Simulation summary

Q: What does DFT (PBEsol) give for iron incorporated on the silicon sublattice (Fe$_{Si}$) in 3C-SiC (charge -1, 5 unpaired electrons) (remark: its small supercell probably lowers the symmetry)?
A: The Fe–C distance to the 4 nearest C neighbors is 1.98 Å and the force constant k of the Fe–C stretch (4 nearest C atoms) is 8.4 eV/Å².